Computed values

compound	symmetry	system	method	remark	result
RuZn3	I4/mmm	-	optB88-vdW//rev-vdW-DF2	not checked against measurements	Gibbs free energy of formation at 200 °C (harmonic approximation) -0.109 eV/atom; Gibbs free energy of formation at 300 °C (harmonic approximation) -0.105 eV/atom; Gibbs free energy of formation at 400 °C (harmonic approximation) -0.100 eV/atom
monoclinic HfO2	#14	Al–F complex (AlHf–FO), charge +1, spin 1/2, on the O site with 3 Hf at a mean 2.08 Å, about C1 symmetry, nucleus: Hf with 6 O at 2.02 to 2.23 Å and 1 F at 2.21 Å, 2.19 Å from the atom with the most spin	PBEsol on HSE06 geometries	a lower, rearranged state exists; the isotropic part lacks core polarization	¹⁷⁷Hf Fermi contact hyperfine interaction -10.5 MHz; axial hyperfine constant b of hafnium-177 with A∥ = a + 2b 0.77 MHz
Ti(CH3CH(CH3)O)3N adsorbed on N/Ti-terminated TiN(100)	-	-	RPBE//rev-vdW-DF2	the same calculation in rev-vdW-DF2 missed its lab check	ΔE_form, energy zero set by solid Ti and CH4, H2O, NH3 and H2 gases 4.93 eV
Si₂Ge≡Ge• centre near the SiO2/relaxed Si0.5Ge0.5(001) interface	-	0.9 Å into the Si0.5Ge0.5 from interface 1, total charge 0, reaction: Ge• + H2 → Ge-H + H	LC-ωPBE	one path at one site in one model; the released atom ends up bonded, not free; the same calculation in HSE06 missed its lab check	E_IS relative to neutral DB + H2(g) 0.06 eV; ΔE_TS vs. DB⁰ + H2(g) 1.36 eV; energy of the reaction-path end point relative to the neutral dangling bond and H2 at infinite separation 0.11 eV; reaction energy for infinitely separated reactants and products 1.12 eV
otherwise H-terminated Si(110)	-	band of the Si-H stretch of SiH bonded to Ge and two Si (one mode per cell) at the reacting site before the step GeH3* → GeH* + H2(g) (at two bonded surface atoms (Ge-GeH3 and Ge-H)), 1.3 nm² cell	GGA-PBEsol	not checked against measurements; rough, from few k-points	IR intensity per cell summed over both in-plane directions 60 km/mol
the reaction Mo(OH)Cl4* → MoOCl4* + H* on Mo(321)	-	-	optB88-vdW//rev-vdW-DF2	the same calculation in rev-vdW-DF2 missed its lab check	activation energy from the adsorbed reactant 0.86 eV
wz-AlN with a cation-site Y concentration of 33.3%	-	(0001) film at +1% biaxial strain, one quasi-random Al32Y16N48 cell	r2SCAN+rVV10	-	ρ 4.048 g/cm^3; effective polar phonon frequency perpendicular to the c axis 531 cm⁻¹; effective polar-mode frequency along the c-axis 427 cm⁻¹
gas-phase dissociation BMe2⁺ → BMe + CH3⁺	-	-	ωB97M-V//ωB97X-D3(BJ)	not checked against measurements	dissociation energy at 0 K 6.99 eV
gas-phase reaction BBr3(NCMe) → BBr3 + MeCN	-	NCMe: acetonitrile	ωB97M(2)//PBE0-D3(BJ)	this method missed its lab check	BDE at 298 K 44.5 kJ/mol
(Mg, Hf)-codoped wurtzite AlN (12.5% and 12.5% of cation sites, respectively) with consecutive basal planes filled in turn by the dopants	-	stress-free, Al36Mg6Hf6N48 cell	HSE06	this method missed its lab check	calculated bandgap (counting any defect levels) 3.43 eV
AlN(10-10) passivated with one NH2 group per top-layer Al and one H atom per top-layer N	-	reaction N-AlEt2* + H → N-AlEt(CH2CH2)* + H2 (hydrogen abstraction by a radical; following N-H* + AlEt3 → N-AlEt2* + C2H6; the grafted Al is bonded to one N and one NH2 of the surface), 0.93 nm² cell	RPBE//r2SCAN+rVV10	not checked against measurements; no other adsorption site was searched	reactant adsorption energy (negative if bound) 0.07 eV
2×1-reconstructed Si(001), otherwise H-terminated	-	reaction Cl* + H* → HCl(g) (recombinative desorption) at neighbouring atoms of two dimers in one row (Ge-Cl and Ge-H), 2.36 nm² cell	RPBE//r2SCAN+rVV10	not checked against measurements	overall reaction energy, products separated 1.92 eV
gas-phase reaction Al(CH3CH(CH2)CH3)2Cl → Al(CH3CH(CH2)CH3)2 + Cl	-	-	a collision-limit estimate on CCSD(T)//PBE0-D3(BJ) with Lindemann falloff	not checked against measurements	upper bound on the rate constant as log10(k/s⁻¹), 300 °C, 100 Pa N2 -29.6
adsorbed F atom on the bare (111) surface of Cu2O	-	coverage 0.81 per nm²	RPBE-D3//r2SCAN+rVV10	not checked against measurements; the gap nearly closes, so it's sensitive to the cell and method; distant slab atoms move, so it may depend on the cell's size; the surface is metastable, as it has a lower form	adsorption energy, defined as E(adsorbate/surface) − E(surface) − E(free adsorbate) -3.70 eV; adsorption energy relative to ½ F2 -2.73 eV
TiO2 in the rutile structure with Y on 2 of the Ti sites and 1 O site left vacant in 8 formula units	-	lowest arrangement found, (110) film at -2% biaxial strain, space group P1	DD-PBE0 on r2SCAN+rVV10 geometries	not checked against measurements; for one orientation of the dopants	calculated bandgap 4.47 eV
a-Al2O3 with OH coverage of 7.2 nm⁻²	-	F atom (bonded to Al of the surface) of reacted SF4 (split into F2OS (with O from the slab, with no bond to the surface), HF (with H from the slab, with no bond to the surface) and F (on Al)), coverage 0.90 per nm²	r2SCAN ΔSCF on r2SCAN+rVV10 geometries	not checked against measurements; one small patch, and a learned potential made the glass; the surface is metastable, as it has a lower form; other products may be lower	F 1s XPS chemical shift from gas-phase SF4 (reference averaged over its chemically distinct F atoms bonded to S) -3.92 eV; initial-state part of the F 1s shift (relative to F bonded to S in gaseous SF4, the mean over its unlike such atoms) -3.25 eV; final-state (screening) part of the F 1s shift (relative to F bonded to S in gaseous SF4, the mean over its unlike such atoms) -0.67 eV
the gas-phase dissociative ionization e⁻ + MnCl2 → MnCl⁺ + Cl + 2 e⁻	-	-	CCSD(T)//ωB97X-D3(BJ)	not checked against measurements	0 K thermochemical threshold energy 12.39 eV
aqueous cleavage of the Si-O bond of Si(OH)-O at a corner of the cage Si4O6, whose other corners bear H (a cluster model of SiO2) by F⁻	-	3 further explicit waters, etchant at 1 mol/L, associative path	r2SCAN-D4/SMD//B3LYP-D4	this method missed its lab check	Gibbs free energy of the reactant complex relative to the separated reactants at 25 °C 4.3 kJ/mol; first transition-state free energy referenced to the reactants at infinite separation (silicon–fluorine bond formation, 25 °C) 27.8 kJ/mol; Gibbs free energy change for forming the intermediate adduct from the separated reactants at 25 °C -4.5 kJ/mol; Gibbs free energy of TS2 (Si–O bond cleavage) relative to the separated reactants at 25 °C -1.9 kJ/mol; G(product complex) − G(separated reactants) at 25 °C -66.2 kJ/mol
the aqueous reaction H3PO4 + Si(OSiH3)4 → Si(OSiH3)3(OP(O)(OH)2) + SiH3(OH)	-	undissociated molecules at 1 mol/L in pure water, no explicit solvent	LC-ωPBE-D3(BJ)/SMD//B3LYP-D4	checked against only a few measurements	free-energy change ΔG from reactants to products at 25 °C 13.0 kJ/mol
reaction Ni(CH2CHCH2)(Cp)* → Ni(cyclo[CCHCHCHCH])(CH2CHCH2)* + H* on Al/Ni-terminated NiAl(110)	-	-	r2SCAN+rVV10//rev-vdW-DF2	the same calculation in rev-vdW-DF2 missed its lab check	activation energy from the adsorbed reactant 0.69 eV; E_a,app (from the gas-phase reactant) 0.02 eV
short-circuited Ni(111)/wurtzite Al0.75Sc0.25N(0001)/Ni(111) capacitor	-	8 cation planes thick, ordered alloy with zigzag chains of the rarer cation, fcc Ni strained to fit the film, abrupt single-domain model	RPBE on r2SCAN+rVV10 geometries	not checked against measurements	internal electric field along the film normal (positive along the polarization) 1.7 MV/cm
*HCOOH → *CHOH + *O on CO*-precovered Ru(0001), 9.8 CO* nm⁻²	-	1.02 nm² cell	optB88-vdW//rev-vdW-DF2	the same calculation in rev-vdW-DF2 missed its lab check on clean surfaces' barriers; any barrier to entering the layer is left out	E_a,app (from the gas-phase reactant) 0.28 eV
SiBr3Cl* → SiBr2Cl* + Br* on C49 TiSi2(021) (Si-terminated, a < c < b setting)	-	-	harmonic transition-state theory on optB88-vdW//rev-vdW-DF2	the same calculation in rev-vdW-DF2 missed its lab check on barriers; DFT didn't follow the whole path	log10(k_1/s⁻¹), forward step, T = 200 °C 7.8; log10(k_1/s⁻¹), forward step, T = 300 °C 8.7; log10(k_1/s⁻¹), forward step, T = 400 °C 9.3; log10 of the backward rate constant in site⁻¹ s⁻¹ at 300 °C and unit coverages -2.9; log10 of the fraction of gas-phase collisions with the surface that lead to reaction at 300 °C -3.9
a-Ga-Zn-O (cation ratio Ga:Zn = 5:1)	-	metal atom (of those within 4 Å) whose 1s level changes most at an O vacancy (charge +2)	HSE06 ΔSCF on r2SCAN geometries	not checked against measurements; a learned potential made the glass; some sites include a lasting rearrangement of the glass	1σ width of the Ga 2p core-level shift (CLS) distribution for the 7 sites where that species is Ga 0.51 eV
molybdenum silicide Mo5Si3	#140	stoichiometric crystal	r2SCAN + transition-state theory with r2SCAN vibrations	this method missed its lab check on diffusion in compounds; a lower path may exist	Arrhenius activation energy of the c-axis mass-transport diffusion coefficient of Mo (not the tracer coefficient) at 300 °C 3.24 eV; log10 D_Mo (cm²/s) at 100 °C, ∥ c, net transport, not tracer -44.7; log10 D_Mo (cm²/s) at 300 °C, ∥ c, net transport, not tracer -29.4; log10 D_Mo (cm²/s) at 400 °C, ∥ c, net transport, not tracer -25.2; Arrhenius pre-exponential term for net Mo transport diffusivity along [001], not tracer diffusivity 0.1 cm²/s; activation volume ΔV* of the net-transport diffusion coefficient of Mo along c (not the tracer coefficient) 0.43 atomic volumes
an O vacancy near the interface of amorphous SiO2 on monolayer MoS2	-	2.7 Å into the amorphous SiO2 from interface 1, at a site bonded to 2 Si	HSE06+D3(BJ)	one site in one model	total spin magnetic moment (q = 0) 0.00 μB; shortest Si–Si internuclear distance across the vacancy with defect charge q = 0 2.43 angstrom
wurtzite GaN	-	substitutional Mn on the Ga site (MnGa), charge -1, spin 5/2, about C3v symmetry, nucleus: Ga with 4 N at 1.91 to 1.97 Å, 3.18 Å from the atom with the most spin, mean of 3 alike	r2SCAN on HSE06 geometries	-	C_Q(⁶⁹Ga) -11.9 MHz; net unpaired spin inside the atomic Voronoi polyhedron 0.009 electrons
polar orthorhombic (Pca21) HfO2 with Ce on 12.5% of the cation sites	-	(111) film at 0% biaxial strain, one quasi-random Hf28Ce4O64 cell	r²SCAN	not checked against measurements	calculated bandgap (counting any defect levels) 2.25 eV
amorphous Si3N4 with 4.3 NH2 and 4.3 NH per nm²	-	reaction N-H* + Ru(tmm)(CO)3 → N-Ru(CO)3(tmm·H)* (Ru(tmm)(CO)3 = tricarbonyl(trimethylenemethane)ruthenium) at a full inhibitor layer of benzenethiol (bound by PhSH + NH2* → C6H5S* + NH3; 3.4 per nm²), less one molecule per cell,, 1.16 nm² cell, gas at 10 Pa	transition-state theory on r2SCAN+rVV10	not checked against measurements; its edge-sharing tetrahedra may be unusually reactive; one patch of a glass that a learned potential made; the product can fall back, so it assumes a further step that takes 1 s; the slab has a lower form; with estimated vibrations	log10 of the site-normalized net reaction rate in s⁻¹ at 150 °C, with competing channels neglected -15.5; log10 of the site-normalized net reaction rate in s⁻¹ at 250 °C, with competing channels neglected -15.2; log10 of the site-normalized net reaction rate in s⁻¹ at 350 °C, with competing channels neglected -14.9
unmodified silver (111)	-	ordered monolayer of the carboxylic acid C9H18O2 (R-COOH → RCOO* + ½ H2, R = octyl), 3.97 molecules per nm², 2 per cell	optB88-vdW on rev-vdW-DF2 geometries	not checked against measurements	per-molecule reaction energy ΔE_r (from the uncoated surface and gaseous reactant, ΔE_r < 0 favorable) -1.22 eV
XeF2 on chlorinated rutile TiO2(110) (2.6 terminal Cl and 2.6 bridging Cl per nm²)	-	coverage 0.87 per nm², intact	ωB97M-V//r2SCAN+rVV10	not checked against measurements; depends on the slab's thickness; at best metastable, as a reacted form is lower in r2SCAN+rVV10	adsorption energy, defined as E(adsorbate/surface) − E(surface) − E(free adsorbate) -1.20 eV
fragmentation of surface-bound Al(Me-amd)Cl into AlCl and Me-amd adsorbates on the aluminum/cobalt-terminated (110) face of CoAl	-	Me-amd: N,N'-dimethylacetamidinate	harmonic transition-state theory on optB88-vdW//rev-vdW-DF2	the same calculation in rev-vdW-DF2 missed its lab check on barriers	log10(k_1/s⁻¹), forward step, T = 200 °C 7.9; log10(k_1/s⁻¹), forward step, T = 300 °C 8.3; log10(k_1/s⁻¹), forward step, T = 400 °C 8.6; log10 of the backward rate constant in site⁻¹ s⁻¹ at 300 °C and unit coverages 10.2